Simulation summary

Calculations on AsP3 (space group Cm, no. 8) with PET-OMAD-S (machine-learned potential) (remark: doubtful: it includes the strain energy of another functional's geometry) yield a mixing energy relative to P and As in the Cmce structure of 25.75 meV/atom.